Computed values

| crystal | symmetry | system | method | remark | result |
|---|---|---|---|---|---|
| Cd2Pb2SeTe3 | Amm2 | - | BLYP | - | hole mass (harmonic mean over directions) 0.603 m_e |
| monoclinic Pb$_{6}$H$_{18}$F$_{2}$N$_{2}$Pd | C2/m | - | r2SCAN+rVV10 | - | mean electron mass 0.51 m_e |
| hexagonal NpN (neptunium nitride) | P6$_{3}$mc | - | PET-OMat-S (machine-learned potential) | - | lowest optical phonon at the zone centre (negative if imaginary) 71.27 cm⁻¹ |
| tetragonal V$_{3}$Fe$_{4}$ | I4/mmm | +2% biaxial strain in the (001) plane | PBEsol | doubtful | strain normal to the (001) plane -1.591 % |
| monoclinic Sn$_{3}$Si$_{3}$C$_{4}$Ge$_{2}$ | Cm | +1.6% biaxial strain in the (001) plane | r²SCAN | - | lattice constant a 6.288 Å; lattice constant b 10.87 Å; lattice constant c 6.286 Å; density 5.177 g/cm³; mean distance to the nearest neighbour 2.071 Å; shortest distance from C to its first shell of neighbours 1.842 Å |
| hexagonal Ti$_{6}$PdSe$_{2}$ | P$\bar{6}$2m | on the lattice of Zr6PdSe2 | LDA | - | density of states within about 0.2 eV of the Fermi level 0.969 states/eV per atom |
| rhombohedral CoAgSb$_{6}$ | R$\bar{3}$ | - | HISS+SOC | - | volume 24.1 Å³/atom |
| CoNiAlSi2 | Pm | - | LDA | - | density of states within about 0.4 eV of the Fermi level 0.235 states/eV per atom |
| orthorhombic Na$_{2}$HgSnS$_{2}$Te$_{2}$ | Fmm2 | +1.5% uniaxial strain along [001], other dimensions held | HSE06 | - | theoretical smallest direct gap 0.943 eV |
| In5NAs4 | I4/mmm | - | GFN1-xTB (tight binding) | - | lowest optical phonon at the zone centre (negative if imaginary) -77.94 cm⁻¹ |
| tetragonal Zr$_{3}$Au$_{2}$In | P4/mmm | -1% uniaxial strain along [001] | r2SCAN-L | doubtful | energy relative to the unstrained cell 0.226 meV/atom |
| orthorhombic Lu$_{2}$Cu$_{2}$SrPbTe$_{6}$ | Amm2 | - | r²SCAN | - | volume 28.9 Å³/atom |
| KBiSeTe | R3m | - | MN12-SX | - | theoretical band gap 1.90 eV |
| tetragonal Y$_{2}$Ni$_{3}$TlGe$_{4}$ | P$\bar{4}$m2 | - | MACE-MPA-0 (machine-learned potential) | - | volume 17.9 Å³/atom |
| Mo$_{2}$GaC MAX phase | P6$_{3}$/mmc | - | MS0 | - | volume 13.1 Å³/atom |
| orthorhombic Mn$_{4}$OsGe | Cmmm | - | MACE-MPA-0 (machine-learned potential) | - | bulk modulus 184 GPa |
| tetragonal In$_{3}$CuO | P4/mbm | - | MACE-MPA-0 (machine-learned potential) | doubtful: it relaxed to a cell whose proportions differ from the given one's by over 8%; without LO-TO splitting | top optical phonon 668 cm-1 |
| rhombohedral In$_{7}$P$_{4}$As$_{3}$ | R3m | R3m order with 29% unlike pairs | r²SCAN | - | mean electron mass 0.04 m_e |
| tetragonal Ir$_{8}$Co | I4/mmm | - | PBEsol | - | bulk modulus 375 GPa |
| rhombohedral Zr$_{2}$Ti$_{2}$Ru$_{3}$N$_{7}$ | R3m | - | PET-OMat-S (machine-learned potential) | - | volume 10.4 Å³/atom |
| ZrPo | P63/mmc | - | r²SCAN | - | density of states within about 0.2 eV of the Fermi level 0.339 states/eV per atom |
| Ca6HfS8 | Fm-3m | +3% uniaxial strain along [111] | HSE06 | - | theoretical band gap 3.25 eV |
| tetragonal HfZrO$_{4}$ (HZO) | I4$_{1}$/a | +1% biaxial strain in the (001) plane | PBEsol | - | energy relative to the unstrained cell 3.684 meV/atom; mean in-plane stress, positive in tension 5.723 GPa |
| cubic MnRhPdGa | F$\bar{4}$3m | - | r²SCAN | - | lattice constant a 6.095 Å; density 9.800 g/cm³; mean distance to the nearest neighbour 2.639 Å |
| tetragonal TiCr$_{5}$In$_{2}$ | P$\bar{4}$m2 | - | revTPSS | - | density of states within about 0.2 eV of the Fermi level 0.805 states/eV per atom |
| SrPtAu4 | P-6m2 | - | TM | - | energy of formation -0.38 eV/atom |
| CoI$_{2}$ (cobalt iodide) | - | nanosheet, on the lattice of CdI2 | HSE06 | - | ionization energy 6.92 eV |
| rhombohedral Li$_{2}$CaAg$_{2}$Sb$_{2}$ | R$\bar{3}$m | - | r²SCAN | - | volume 21.9 Å³/atom |
| cubic MgBe$_{3}$Se$_{4}$ | P$\bar{4}$3m | -1.5% biaxial strain in the (001) plane | HSE06 | - | density 4.034 g/cm³; mean distance to the nearest neighbour 2.283 Å; shortest distance from Be to its first shell of neighbours 2.256 Å; longest distance from Be to its first shell of neighbours 2.265 Å; strain normal to the (001) plane 1.413 % |
| trigonal PbMn$_{2}$S$_{6}$ | P$\bar{3}$1m | - | HSE06 | not the ground state | volume 20.7 Å³/atom |
| tetragonal La$_{2}$Ag$_{3}$AlSn$_{4}$ | P$\bar{4}$m2 | - | PET-OMAD-S (machine-learned potential) | - | lowest optical phonon at the zone centre (negative if imaginary) -45.74 cm⁻¹ |
| tetragonal Mg$_{4}$CoSTe$_{4}$ | I$\bar{4}$ | - | r²SCAN | - | energy of formation -0.94 eV/atom |